Simulation summary

Calculations on a (001) superlattice of anatase TiO2 and SnO2 (2 and 2 cation planes in turn, stress-free) with DFT (LDA) (remark: not checked against measurements) yield an energy relative to 0.5 anatase TiO2 + 0.5 rutile SnO2 of 219.0 meV per formula unit.